Simulation summary

With r2SCAN meta-GGA, we obtain for Sr2CuUS5 (Cmc21) a computed bandgap of 0.18 eV.
Calculations on CaMn2AsN (Cmcm) with HSE06 hybrid DFT yield a computed bandgap of 1.47 eV.